Calculated properties

Ta2O5 [#65], N_O (site 1 of 3), 1 out of 20 by HSE06@PBE → calculated highest occupied to lowest unoccupied eigenvalue gap 2.141 eV, total spin magnetic moment of the cell 1 μ_B, maximum site-projected spin moment 0.263 μ_B
Ge2PBr [#31], 2D form, 2-layer-thick film by DFT-LDA → calculated minimum direct band gap 1.072 eV
Mo2STe3 [P3m1], neutral S vacancy, 24-atom cell by PBEsol0 (remark: doubtful: the step to a band edge, which was taken from another method's bands, may not hold here) → calculated highest occupied to lowest unoccupied eigenvalue gap 0.000 eV
Ca3CTe [Pm-3m] by optB88-vdW → ΔHf -0.7 eV atom⁻¹
RuIr(11-20) surface [#187], 5.4 Å thick layer by DFT (PBEsol) → work function Φ 4.8 eV
ordered Hf0.5Zr0.5Ge(100) surface [#59], 6.0 Å thick layer by DFT (PBE) → work function Φ 4.0 eV
Ti3WSi8 [#5], neutral V_Ti (site 2 of 2), 36-atom supercell by DFT (r2SCAN) → mean outward displacement of first-shell atoms from the defect site -0.099 angstrom, max. displacement of host atoms 0.177 angstrom
CdPb2Cl6 [#162] by DFT (PBEsol) → crystallographic density Dx 4.816 g cm⁻³, average distance from each atom to its closest neighbor 2.690 angstrom, unit cell dimension a 7.034 angstrom, unit cell dimension c 5.951 angstrom, mean nearest-neighbour (NN) distance of lead for a coordination number of 6 2.873 angstrom
In2WO6(001) surface [#136], 14.5 Å thick layer by DFT (PBE) → γ_surf 1.1 J/m²
LiCdPO4 [C2], Hg substituting for Cd, under +1.6% of biaxial strain in the (110) plane, 1 in 5 by DFT (PBE) → unit cell dimension a 7.029 angstrom, lattice parameter b 7.728 angstrom, unit cell dimension c 5.043 angstrom, mean distance between the dopant and its 4 nearest neighbours 2.296 angstrom, volumetric strain based on volume per atom 0.377 %
CoCu(11-20) surface [#187], 4.9 Å thick layer by DFT (PBEsol) → average distance from each atom to its closest neighbor 2.350 angstrom, film thickness measured between the outermost atomic centers 3.634 angstrom, shortest interatomic distance d_min 2.301 angstrom
PdNiSi2(001) surface [#4], 9.3 Å thick layer by DFT (PBEsol) → γ_surf 0.8 J/m²
In2GaAlSb3As [#25] by DFT (PBEsol) → ΔHf -0.1 eV atom⁻¹
In3Ga2P4As [#8], neutral As_P (site 3 of 4), 30-atom supercell by HSE06@PBE → calculated maximum bandgap in the neighbourhood of the Fermi energy 1.144 eV, calculated highest occupied to lowest unoccupied eigenvalue gap 1.144 eV
Sc2InN3 [#71], neutral Sc_In, 30-atom supercell under +2.4% (001) biaxial strain ({110} of the parent cubic lattice) by DFT (PBEsol) → mean outward displacement of first-shell atoms from the defect site -0.062 angstrom, max. displacement of host atoms 0.096 angstrom
InSbTe3 [#160], 2D form, 2-layer-thick film by PBEsol+D3(BJ) (remark: doubtful) → work function Φ 5.1 eV